formula  space group  case  method  remark  result
CuB2S4O16  P-1  neutral vacancy on the oxygen sublattice (VO), site 2i at 0.3 0.49 0.79, O-rich  r2SCAN  -  E_f 2.07 eV
CoBi3  P21/c  (011) surface, ending in Bi over Bi and Bi  r2SCAN+rVV10  -  surface energy 0.33 J/m^2
NdBi2O4Cl(114) surface  P4/mmm  terminated by BiO2 over NdCl, from the bulk band edges  HSE06  4f levels left out  electron affinity 3.87 eV
MnCoGe  Pnma  neutral vacancy on the cobalt sublattice (VCo), Co-rich  r2SCAN  -  E_f 0.89 eV
MnPt5(001) surface  C2/m  terminated by MnPt2 over 3 Pt  r2SCAN  -  vacuum work function 5.22 eV
InSiSe3  C2/m  bromine replacing selenium (BrSe), site 4i at 0.31 0 0.39  r2SCAN+rVV10 with HSE06 band edges  -  E(1+/1-) - E_VBM 0.97 eV; E_CBM - E(1+/1-) 0.29 eV
Ca2MgRuO6(10-1) surface  P2_1/c  terminated by O over O  r2SCAN  -  sphere-integrated magnetic moment of the topmost ruthenium atoms 0.61 μ_B
YB3O6  Ibam  zirconium replacing yttrium (ZrY)  r2SCAN with HSE06 band edges  -  number of unpaired electrons (q = +1) 0.00; number of unpaired electrons (q = 0) 1
CdZnSe2  R3m  vacancy on the selenium sublattice (VSe), site 3a at 0 0 0.62  r2SCAN+rVV10 with HSE06 band edges  -  E(2+/0) - E_VBM 0.44 eV; E_CBM - E(2+/0) 1.29 eV
Y2Se3  Fddd  fluorine replacing selenium (FSe), site 32h at 0.12 0.37 0.21  r2SCAN+rVV10 with HSE06 band edges  -  E(1+/0) - E_VBM 2.05 eV; E_CBM - E(1+/0) 0.03 eV
Ba2TeSe5(001) surface  Cm  terminated by 2 Se over Ba, from the bulk band edges  HSE06  -  VBM depth below vacuum 4.78 eV
rooseveltite (BiAsO4)  -  tin replacing bismuth (SnBi)  HSE06  -  E(1+/1-) - E_VBM 2.49 eV; E_CBM - E(1+/1-) 2.33 eV